DFT results

formula	case	theory	remark	result
pair of neutral P and Sr atoms in vacuum	lowest-lying state found, classical elastic scattering, repulsive part of the interaction, vs. relative kinetic energy	scalar-relativistic MP2	not checked against measurements	momentum-transport cross section for collisions at 100 eV 4.05 Å²; momentum-transport cross section for collisions at 300 eV 2.35 Å²; momentum-transport cross section for collisions at 1000 eV 1.11 Å²; momentum-transport cross section for collisions at 3000 eV 0.522 Å²
the gas-phase dissociative ionization e⁻ + W(CO)5(OH2) → W(CO)5 + H2O⁺ + 2 e⁻	-	B2GP-PLYP-D3(BJ)//ωB97X-D3(BJ)	not checked against measurements	thermochemical threshold at 0 K 13.44 eV
an O vacancy holding one H in amorphous In-Zn oxide (In:Zn = 5:1)	charge +1, with H bonded to Zn at 1.89 Å, In at 1.94 Å, In at 2.06 Å, In at 2.26 Å, and 2.43 Å from the nearest O	DFT-r2SCAN	a learned potential made the glass; this method's wavenumbers just missed their lab check	highest harmonic vibrational frequency of H 1308 1/cm; Bader atomic charge of H -0.50 e
CH3NH adsorbed on Si-terminated Mo3Si(110)	-	r²SCAN+rVV10//rev-vdW-DF2	the same calculation in rev-vdW-DF2 missed its lab check	formation energy relative to CH₄(g), NH₃(g) and H₂(g) 0.06 eV